Q: What does DFT (PBEsol) give for the (001) surface of VNbO4 (C2/m) (12.5 Å film)?
A: The electron work function is 3.8 eV.